First-principles data

Crystal	System	Theory	Remark	Relative TS energy ΔE_TS (w.r.t. the gas-phase reactant and guest-free glass) [eV]
hydrogenated amorphous silicon, with 10% H (modelled as H12Si108)	reaction Si-H + H2O → Si-OH + H2 of one molecule with one Si-H bond, mean over 3 typical bonds	PBE0-D3(BJ) on r2SCAN+rVV10 geometries	barely checked against measurements; a learned potential made the glass; some cells of the glass have a lower form; probably about 0.2 eV too low, to judge by coupled cluster on molecules	1.54